Computed values

| Crystal | Symmetry | Case | Theory | Remark | Result |
|---|---|---|---|---|---|
| beta-trigermanium tetranitride | P63/m | (0001) surface, 6.2 Å film | DFT-PBE | - | electron affinity 5.21 eV |
| niobium zirconium titanium silicide (NbZrTi2Si4) | Pm | Ge-on-Si substitution (Ge(Si)) (site 1 of 4), 12.5% Ge | DFT-PBEsol | - | density of states within about 0.4 eV of the Fermi level 0.440 states/eV per atom |
| magnesium cadmium zinc oxide (MgCdZnO3) | P3m1 | neutral Mg-site vacancy (V(Mg)), 24-atom cell, from the pure elements | DFT-PBE | - | formation energy 7.98 eV |
| B1 yttrium(III) nitride | - | (001) surface, 7.4 Å film | DFT (r2SCAN) | - | ionization energy 3.28 eV |
| W3S4Se2 | Cm | nanosheet, 1 layer | hybrid DFT (HSE06) | doubtful | ionization energy 6.10 eV |
| cadmium hafnate | R3c | - | PBE0 | - | calculated widest gap near the Fermi level 4.871 eV; calculated gap between filled and empty levels 4.871 eV |
| Ti4N4SO | Cm | C-on-N substitution (C(N)) (site 1 of 2), 1 in 12 | MACE-MPA-0 (machine-learned potential) | - | substitution energy 2.80 eV |
| TaNbFe4Al2 | R-3m | (11-20) surface, 6.3 Å film | MACE-MPA-0 (machine-learned potential) | - | surface energy 2.18 J/m² |
| magnesium zinc oxide (Mg2ZnO3) | P21/m | neutral O-site vacancy (V(O)) (next to 4 Mg and 2 Zn), 24-atom cell, from the pure elements | DFT-PBEsol | - | formation energy 5.56 eV |
| scandium hafnium carbide (ScHf2C3) | P-3m1 | (10-10) surface, 5.7 Å film | DFT-PBEsol | - | density of states within about 0.2 eV of the Fermi level 0.769 states/eV per atom |
| Co2Ir7Ag2Cu | Pm | - | DFT (r2SCAN) | - | magnetic moment 0.44 μB per atom |
| Al3As2P | Cmc21 | - | PBE+D3 | - | hole mass (harmonic mean over directions) 0.337 m_e; energy of mixing from AlP and AlAs in the P63mc structure 2.128 meV/atom |
| hafnium titanium carbide (Hf2TiC3) | P-3m1 | - | DFT-PBEsol | - | lattice constant a 3.194 Å; lattice constant c 7.787 Å; density 10.64 g/cm³; mean distance to the nearest neighbour 2.243 Å; shortest distance between two atoms 2.207 Å |
| AuAg9In2 intermetallic | Cmmm | - | DFT-PBEsol | - | calculated band gap 0.00 eV |
| Ge2SeTe | Cm | (010) surface, 6.1 Å film | DFT (r2SCAN) | - | surface energy 0.36 J/m² |
| silicon(IV) oxide | P213 | neutral O-site vacancy (V(O)) (site 1 of 2), 24-atom cell | DFT (r2SCAN) | doubtful | largest shift of a host atom 0.880 Å |
| Co3Ir intermetallic | Pm-3m | - | PET-OMat-S (machine-learned potential) | - | formation energy 0.05 eV per atom |
| diphosphorus trisulfide | P-1 | nanosheet, 2 layers | PBE+D3(BJ) | - | electron affinity 3.54 eV |
| ZrGa3 intermetallic | - | slab model of the (100) surface, about 10 Å thick | DFT (LDA) | - | work function 4.44 eV |
| hafnium niobium zirconium nitride (Hf2NbZr2N5) | C2/m | - | SevenNet-0 (machine-learned potential) | doubtful: the cell and its end members may not have kept one structure | energy of mixing from Hf3Zr2N5 and Nb3Zr2N5 in the C2/m structure -23.26 meV/atom |
| orthorhombic palladium disulfide | - | - | rev-vdW-DF2 | - | density of states within about 0.4 eV of the Fermi level 0.180 states/eV per atom |
| orthorhombic nickel monosilicide | Pnma | (100) surface, 10.3 Å film | DFT-PBEsol | - | density of states within about 0.2 eV of the Fermi level 0.386 states/eV per atom |
| zirconium molybdenum telluride (ZrMoTe8) | P422 | neutral Te-on-Mo antisite (Te(Mo)), 40-atom cell | DFT-PBE | - | density of states within about 0.4 eV of the Fermi level 0.322 states/eV per atom |
| Cd2ZnS2Se | I-4m2 | - | HSE06@PBE | - | calculated band gap 1.90 eV |
| WSeTe | P-3m1 | nanosheet, 4 layers | rev-vdW-DF2 | - | mean distance to the nearest neighbour 2.618 Å; height between the outermost atoms 23.90 Å; mean spacing of the layers 6.768 Å |
| indium scandium aluminum arsenide (In2ScAlAs4) | P3m1 | (11-20) surface, 8.4 Å film | DFT (LDA) | doubtful: it includes the strain energy of another functional's geometry | surface energy 0.67 J/m² |
| magnesium tin oxide (MgSn3O4) | Pmm2 | - | DFT (LDA) | - | bulk modulus 38 GPa |
| boron nitride | - | nanosheet | DFT (LDA) | - | electron affinity 1.59 eV |
| In3GaAlP5 | R3m | - | DFT-PBEsol | - | volume 23.3 Å³ per atom |
| PdPtGeSi | Pm | - | DFT (r2SCAN) | - | density of states within about 0.4 eV of the Fermi level 0.267 states/eV per atom |
| TaNbN | P3m1 | - | DFT-PBE | - | density of states within about 0.4 eV of the Fermi level 0.419 states/eV per atom |
| vanadium cobalt silicide (VCoSi) | F-43m | (110) surface, 3.8 Å film | DFT (r2SCAN) | - | calculated band gap 0.00 eV |